DFT results

chromium ditelluride [Pnnm], +1% biaxial strain in the (001) plane
functional: MACE-MPA-0 (machine-learned potential)
remark: not the ground state
E_strain: 1.734 meV/atom
mean in-plane stress (negative in compression): 1.070 GPa

Se₂TeTi [Pm], +3.6% uniaxial strain along [100]
functional: HSE12s
remark: doubtful: the average over energy may be far from the value at the Fermi level itself, and can even change the other way
DOS within ~0.2 eV of EF: 0.107 states/eV per atom

Co₃FeMnNi₃ [Cmmm]
functional: SevenNet-l3i5 (machine-learned potential)
average volume per atom: 10.9 Å3/atom

TiTaMo4 [Cmmm]
functional: PBEsol+SOC
DOS within ~0.2 eV of EF: 0.586 states/eV per atom

HIOSr [C2/m]
functional: PBEsol
remark: doubtful
hole conductivity effective mass (directional harmonic mean): 1.188 mₑ

Mo₄S₆SeTe [P1]
functional: TM
remark: doubtful: it includes the strain energy of another functional's geometry
E_f: -0.87 eV per atom

CGeO₄ [I4̄]
functional: SevenNet-l3i5 (machine-learned potential)
GH: 37.14 GPa
Hill-averaged Young's modulus: 91.01 GPa
elastic stiffness coefficient c11: 112.6 GPa
elastic stiffness coefficient c12: -1.96 GPa
elastic stiffness coefficient c13: 47.24 GPa
elastic stiffness coefficient c33: 95.73 GPa

Cr₃Hf₂N₆Nb [P3m1]
functional: PET-OMat-S (machine-learned potential)
average volume per atom: 10.2 Å3/atom

ZrS2, sheet, on the lattice of SnS2
functional: PBEsol
remark: without LO-TO splitting
top zone-centre optical mode: 340 1/cm

Co4NiAl3 [P4mm], +3.38% shear strain between [001] and [100]
functional: r2SCAN
total magnetic moment per atom: 0.67 μ_B/atom

H₆LiMnTl₂ [P3̄m1], on the lattice of Cs2LiMnH6
functional: MS-B86bl
DOS within ~0.2 eV of EF: 0.165 states/eV per atom
degree of spin polarisation around EF: -84.55 %
largest atomic spin magnetic moment: 2.108 μB

Bi2Te3 [P-3m1]
functional: mBEEF
hole conductivity effective mass (directional harmonic mean): 0.454 mₑ
experiment: Bi2Te3 (R-3m): hole mass = 0.2 m_e (300 K)